According to HSE06+D3(BJ), AlInGa2O6 [R3] has a calculated largest Eg near the Fermi energy of 4.462 eV and a calculated energy gap between occupied and unoccupied states of 4.462 eV.
According to PBE+D3(BJ), MoWSSe3 [No. 156] has an a-axis lattice constant of 3.245 Å and a unit-cell edge length c of 12.60 Å.
According to PW91, the Zr_Ti defect in Ti2HfN3 [No. 139] (dopant: Zr, 25%) has a DOS within ~0.4 eV of EF of 0.376 states/eV per atom.
According to PBE, a (100) surface slab of WGeSi (~8 Å thick, outermost Ge replaced by Sn) has a work function of 4.53 eV.
According to PBE, the Ti_i× defect in TiSiC2 [No. 156] (36-atom supercell) (remark: doubtful) has a net spin magnetic moment per cell of 0.149 Bohr magnetons and a maximum spin magnetic moment on a single atom of 0.119 Bohr magnetons.
According to PBEsol, a sheet of Bi4Te3S3 has an enthalpy of formation of -0.25 eV per atom.
At the PBEsol level, the (11-20) surface of HfWC [P3m1] (6.2 Å film) shows a work function of 3.51 eV.
According to PBE, a (110)-oriented surface of AuCoSb4 [No. 10] (9.5 Å thin film) (remark: doubtful: it includes the strain energy of another functional's geometry) has a surface energy of 0.61 J/m^2.